Computed values

| Formula | Symmetry | System | Functional | Remark | Result |
|---|---|---|---|---|---|
| Cs2TeBr3Cl3 | Cm | - | HSE12 | without LO-TO splitting | highest zone-center phonon 266 cm⁻¹ |
| AlIn3NPAs2 | Amm2 | - | r2SCAN | - | volume 23 Å³ per atom |
| NaKPdC2 | P3m1 | - | EV93 | - | mean electronic relative permittivity 5.527; long-wavelength refractive index (mean over directions) 2.351 |
| MgCd2C3N6 | C2/m | - | r2SCAN | - | hole mass (harmonic mean over directions) 0.898 m_e; shear modulus (Hill average) 27.26 GPa; Young's modulus (Hill average) 75.05 GPa; highest zone-centre vibration of the computed cell 2104 cm⁻¹; energy of mixing from MgCN2 and CdCN2 in the R-3m structure 4.051 meV/atom; Poisson's ratio (Hill average) 0.377 |
| MgBeSn2As4 | I-4 | - | PBEsol | - | formation energy -0.2 eV per atom |
| Ge5S2SeTe2 | C2/m | - | HSE06 | - | calculated smallest direct gap 0.470 eV; hole mass (harmonic mean over directions) 0.046 m_e |
| RhAu2Zn3 | P4/mmm | in the RhNi2Zn3 lattice | HISS | - | calculated band gap 0.0 eV |
| PdNiGe | P4/nmm | - | PBEsol | - | density of states within about 0.2 eV of the Fermi level 0.159 states/eV per atom |
| ScPt2In | Cmcm | - | PBEsol | - | phonon-limited resistivity at 300 K 21 μΩ cm |
| In4Sn | C2/m | +1.5% (001) biaxial strain, out-of-plane dimension fixed | r2SCAN | doubtful | longest distance from In to its first shell of neighbours 3.762 Å |
| Cs2SrMgBi2 | P-4m2 | - | SevenNet-l3i5 (machine-learned potential) | - | formation energy -0.6 eV per atom |
| YCo2P2 | I4/mmm | -2.4% biaxial strain in the (100) plane | r2SCAN+SOC | - | density of states within about 0.2 eV of the Fermi level 0.306 states/eV per atom; largest spin moment on one atom 0.810 μB; largest orbital moment on one atom, in size 0.030 μB |